Computed values

crystal	space group	functional	result
Rb₂Zn₃PtF₁₂	R3̄m	r2SCAN + SOC	valence spin splitting 0.00 meV; valence spin splitting coefficient α 0.00 eV Å; conduction spin splitting 0.00 meV; conduction spin splitting coefficient α 0.00 eV Å
Ca5In	P4/mmm	DFT (r2SCAN)	plasma frequency 3.52 eV; rms Fermi velocity 5.11 ×10⁵ m/s; resistivity times mean free path 22.2 ×10⁻¹⁶ Ω m²; lowest plasma frequency 3.44 eV; highest plasma frequency 3.56 eV; resistivity times mean free path along best axis 21.0 ×10⁻¹⁶ Ω m²